Compound & Space group & Case & Method & Number of singly occupied orbitals in the +1 charge state & Number of singly occupied orbitals in the 0 charge state & Number of singly occupied orbitals in the -1 charge state \\
\hline
KSb & P2$_{1}$/c, No. 14 & substitutional C impurity at the Sb site (C$_{Sb}$), site multiplicity 4, Wyckoff letter e, coordinates 0.32 0.6 0.29 & r²SCAN+rVV10 with HSE06 band edges & 0.00 & 1 & 0.00 \\